DFT results

## ZrNbAl$_{4}$ in P6/mmm
mBEEF results
remark: doubtful: the cell and its end members may not have kept one structure
mixing energy relative to NbAl$_{2}$ and ZrAl$_{2}$ in the P6/mmm structure: 42.82 meV atom⁻¹